Simulation summary

At the r2SCAN+rVV10 level, Y6SnBi2Te3 (C2/m) shows a shear elastic modulus of 37.3 GPa, an elastic modulus of 93.3 GPa, a Poisson ratio of 0.25, a crystal density of 6.70 g/cm³, a bulk modulus of elasticity of 62.1 GPa and a universal anisotropy index A^U of 1.3. According to DFT-r2SCAN, NiPt3 (P-6m2) has a shear elastic modulus of 53.8 GPa, an elastic modulus of 150 GPa, a Poisson ratio of 0.40, a crystal density of 18.5 g/cm³, a bulk modulus of elasticity of 240 GPa and a universal anisotropy index A^U of 2.4. At the DFT-r2SCAN level, HfCuZnSn (Pmmm) shows a shear elastic modulus of 64.8 GPa, an elastic modulus of 164 GPa, a Poisson ratio of 0.27, a crystal density of 10.3 g/cm³, a bulk modulus of elasticity of 117 GPa and a universal anisotropy index A^U of 0.17. At the DFT-r2SCAN level, CuAuZn6 (P-1) shows a shear elastic modulus of 39.5 GPa, an elastic modulus of 105 GPa, a Poisson ratio of 0.33, a crystal density of 9.40 g/cm³, a bulk modulus of elasticity of 105 GPa and a universal anisotropy index A^U of 0.30. At the DFT-r2SCAN level, ScHfRhZn (P4mm) shows a shear elastic modulus of 41.3 GPa, an elastic modulus of 111 GPa, a Poisson ratio of 0.34, a crystal density of 9.26 g/cm³, a bulk modulus of elasticity of 117 GPa and a universal anisotropy index A^U of 2.3. At the DFT-r2SCAN level, NbGe (P213) shows a shear elastic modulus of 83.3 GPa, an elastic modulus of 215 GPa, a Poisson ratio of 0.29, a crystal density of 8.12 g/cm³, a bulk modulus of elasticity of 170 GPa and a universal anisotropy index A^U of 0.11. According to r2SCAN+rVV10, La6GeAs2Se3 (C2/m) has a shear elastic modulus of 41.0 GPa, an elastic modulus of 103 GPa, a Poisson ratio of 0.26, a crystal density of 6.15 g/cm³, a bulk modulus of elasticity of 70.8 GPa and a universal anisotropy index A^U of 1.3. At the DFT-r2SCAN level, Sr2ScTaO6 (P21/c) shows a shear elastic modulus of 91.3 GPa, an elastic modulus of 231 GPa, a Poisson ratio of 0.27, a crystal density of 6.30 g/cm³, a bulk modulus of elasticity of 165 GPa and a universal anisotropy index A^U of 0.03.